When MoSi2-type PdTi2(001) is calculated with r2SCAN, the surface energy is 1.96 J/m².
When the (301) surface of Nb8Mn in I4/mmm is calculated with r2SCAN, the surface energy is 2.20 J/m².
When the (010) surface of FeGe in C2/m is calculated with r2SCAN, the surface energy is 1.29 J/m².
When the (01-15) surface of Ti4C3O in R-3m is calculated with r2SCAN, the surface energy is 1.91 J/m².
We ran r2SCAN on hexagonal RhLa2Si3(10-11) in No. 191 and found that its surface energy is 1.38 J/m².
We ran r2SCAN on scheelite-type ReKO4(001) and found that its surface energy is 0.21 J/m².
When the (331) surface of Cs2TlYBr6 in Fm-3m is calculated with r2SCAN+rVV10, the surface energy is 0.21 J/m².
When cubic InRh7(100) in No. 225 is calculated with r2SCAN, the surface energy is 2.28 J/m².
We ran r2SCAN on tetragonal NbHf4ScSi4(201) in No. 83 and found that its surface energy is 2.02 J/m².
We ran r2SCAN on D024 Pd3Ti(10-10) in No. 194 and found that its surface energy is 1.93 J/m².
When orthorhombic Sn4Cu4Tb3(011) in No. 71 is calculated with r2SCAN+rVV10, the surface energy is 1.24 J/m².
We ran r2SCAN+rVV10 on tetragonal Sr4SbAsO(110) in No. 107 and found that its surface energy is 0.74 J/m².
When cubic Th2C(311) in No. 227 is calculated with r2SCAN, the surface energy is 1.13 J/m².
We ran r2SCAN on the (10-14) surface of Sr2ZnGeSi2 in P63/mmc and found that its surface energy is 0.69 J/m².
When orthorhombic AgY3(101) in No. 62 is calculated with r2SCAN, the surface energy is 1.16 J/m².
We ran r2SCAN on G-phase Co16Ta6Ge7(311) and found that its surface energy is 2.39 J/m².
We ran r2SCAN on tetragonal OsMn4V5(111) in No. 123 and found that its surface energy is 2.56 J/m².
When trigonal AlZnSbTe(11-21) in No. 156 is calculated with r2SCAN+rVV10 (remark: may be polar), the surface energy is 0.70 J/m².
We ran r2SCAN on monoclinic In2S3(201) in No. 9 and found that its surface energy is 0.40 J/m².
When tetragonal ZnCo2Zr2(001) in No. 127 is calculated with r2SCAN, the surface energy is 1.82 J/m².
We ran r2SCAN on rhombohedral Sr2TlSbO6(0001) in No. 148 and found that its surface energy is 1.19 J/m².
We ran r2SCAN on orthorhombic Bi6Al2Ca5(130) in No. 55 and found that its surface energy is 0.52 J/m².
When rhombohedral SnGa3Co4(11-20) in No. 166 is calculated with r2SCAN, the surface energy is 1.32 J/m².
We ran r2SCAN+rVV10 on the (100) surface of AlSb in F-43m and found that its surface energy is 0.99 J/m².
When monoclinic AlNaK2O3(001) in No. 12 is calculated with r2SCAN, the surface energy is 0.52 J/m².
When orthorhombic Ni4La3Si4(015) in No. 71 (NSP calculation) is calculated with r2SCAN, the surface energy is 1.23 J/m².
When monoclinic Mo2W2V7(10-1) in No. 12 is calculated with r2SCAN, the surface energy is 2.99 J/m².
We ran r2SCAN+D4 on rhombohedral SbSiTe3(0001) in No. 148 and found that its surface energy is 0.12 J/m².
When orthorhombic CoW2B2(010) in No. 71 (NSP calculation) is calculated with r2SCAN, the surface energy is 3.51 J/m².
We ran r2SCAN on the (011) surface of Co2Sn in Cmcm and found that its surface energy is 0.57 J/m².
We ran r2SCAN+rVV10 on tetragonal BeLi2I4(213) in No. 121 and found that its surface energy is 0.26 J/m².
We ran r2SCAN on orthorhombic Li2KAs(011) in No. 59 and found that its surface energy is 0.39 J/m².